First-principles data

α-PbO<sub>2</sub> (space group Pbcn), antimony dopant on a lead site (SbPb), on 1 of 8 sublattice sites
functional: MACE-MPA-0 (machine-learned potential)
substitution energy E<sub>sub</sub>: -2.78 eV